{"formula": "indium gallium zinc oxide InGaZnO4", "sg": "R3m", "case": "Pb on the In site, on 1 of 4 sublattice sites", "xc": "LDA", "remark": "doubtful: it includes the strain energy of another functional's geometry", "substitution energy E_sub [eV]": 2.31}
{"formula": "potassium gadolinium telluride KGdTe2", "sg": "R-3m", "case": "(10-10) facet, film thickness 7.7 Å", "xc": "HSE12", "theoretical E_g [eV]": 1.03}
{"formula": "Pd2GeSi", "sg": "P4mm", "case": "Pt substituting for Pd (10-fold site), 1 in 16", "xc": "PBEsol", "substitution energy E_sub [eV]": -0.04}
{"formula": "hafnium tantalum niobium carbide HfTa2Nb2C5", "sg": "C2/m", "case": "(100) facet, film thickness 10.6 Å", "xc": "r2SCAN+SOC", "remark": "doubtful: it includes the strain energy of another functional's geometry", "specific surface energy [J/m2]": 2.40}